According to HSE06, a silicon dopant on a zirconium site next to a chlorine dopant on an oxygen site (Si_Zr–Cl_O) in m-zirconium oxide (charge 0, spin 1/2, on the O site with 3 Zr at a mean 2.09 Å, about C1 symmetry, nucleus: Cl with 1 Si at 2.35 Å, 2 Zr at 2.54 Å and 1 O at 2.70 Å, part of the defect, 2.54 Å from the atom with the most spin) (remark: this charge is never the stable one; the isotropic part lacks core polarization; in a test radical the isotropic part was over 25% off the all-electron value) has a ³⁵Cl isotropic HFCC of 0.47 MHz and a ³⁵Cl dipolar hyperfine constant T (A∥ = a_iso + 2T) of 0.63 MHz.